First-principles data

formula, symmetry, system, method, result
Mg2CuAl, -, "thin film exposing the (0001) face, around 13 Å in thickness, indices relative to the ordered structure's axes, outermost Mg exchanged for Zn", vdW-DF3-opt2, density of states within about 0.2 eV of the Fermi level 0.317 states/eV per atom
HfCo4Ag, F-43m, "neutral N interstitial, 24-atom cell", HSE06 hybrid DFT, density of states within about 0.4 eV of the Fermi level 0.335 states/eV per atom; spin polarisation near the Fermi level -0.29 %; net spin moment of the cell 27.06 μB; largest spin moment on one atom 2.089 μB
monoclinic HfNbNiSi2, C2/m, -, MACE-MPA-0 (machine-learned potential), volume 15.0 Å³ per atom
HfNb2CN2, I4mm, "(110) surface, 6.7 Å film", HISS, calculated band gap 0.00 eV